| crystal | system | theory | remark | result |
|---|---|---|---|---|
| clean TiN (100) facet | tetrakis(dimethylamido)zirconium adsorbed on a full inhibitor layer of acetic acid (bound by AcOH → C2H3O2* + ½ H2; 5.6 per nm²), less one molecule per cell,, supercell area of 1.78 nm² | r²SCAN+rVV10 | its electronic state is in doubt | closest H···Ti contact, H of the molecule to Ti of the surface 2.45 Å; height of the precursor's Zr relative to the undisturbed layer's topmost non-H atom 1.5 Å; net charge of the adsorbed molecule by Bader charge analysis 0.02 e |
| amorphous TiO₂ film surface with an areal OH density of 4.1/nm² | bis(ethylbenzene)molybdenum adsorbed, supercell area of 1.46 nm² | r²SCAN+rVV10 | an electron probably moves on adsorption; one patch of a glass that a learned potential made; the adsorbed molecule is an ion | closest H···Ti contact, H of the molecule to Ti of the surface 3.05 Å; net charge of the adsorbed molecule by Bader charge analysis 0.83 e |